Simulation summary

| Formula | Symmetry | Method | Bulk modulus [GPa] |
|---|---|---|---|
| Cu7Se4 | C2/m | r²SCAN | 43 |